DFT results

Compound; Space group; Theory; Linear dichroism in N K-edge XAS [Mb]; E_CBM − E_peak for the first N K-edge XANES peak (BSE) [eV]
(NF4)(HF2); I-4m2, No. 119; BSE on r2SCAN; 1.812; 7.7
NH3F; R-3m; BSE on r2SCAN; 16.446; 5.0
(HF)3(NF3); R3; BSE on r2SCAN; 15.389; 9.6
(NO2)BF4; P1, No. 1; BSE on r2SCAN; 23.083; 9.4
(H3O)NO3; R3; BSE on r2SCAN; 21.876; 7.1
(HF)(NOF3); P21, No. 4; BSE on r2SCAN; 19.385; 6.9
NH3OF4; R3, No. 146; BSE on r2SCAN; 26.536; 9.1
CNBr; Pmmn, No. 59; BSE on r2SCAN; 15.009; 4.8
NH4Br; P-43m; BSE on r2SCAN; 0.000; 1.0
ammonium fluoride-I; -; BSE on r2SCAN; 0.678; 0.7